formula; space group; theory; remark; magnetization M [Bohr magnetons per atom]
Co3 Gd2 P4; P4̄m2, tetragonal; DFT (r2SCAN); the magnetic order is undecided; 1.63
Bi1 Ir1 Sc1; I4mm, tetragonal; r2SCAN+rVV10; -; 0.02